| Compound | Symmetry | Functional | Average interband ε₂ between 800 and 2500 nm |
|---|---|---|---|
| Y3ThRu4 | R-3m | r2SCAN | 46 |
| VWCo6 | P-6m2 | r2SCAN | 47 |